First-principles data

LaNiCuZn [R3m, no. 160] (on the lattice of YNiCuZn) was studied in PBEsol, where its (ρλ)_ab equals 8.535 10⁻¹⁶ Ω m² and its c-axis resistivity–mean free path product equals 20.07 10⁻¹⁶ Ω m².
NiCu2Pt [P4/mmm, no. 123] was studied in r2SCAN, where its (ρλ)_ab equals 6.171 10⁻¹⁶ Ω m² and its c-axis resistivity–mean free path product equals 10.09 10⁻¹⁶ Ω m².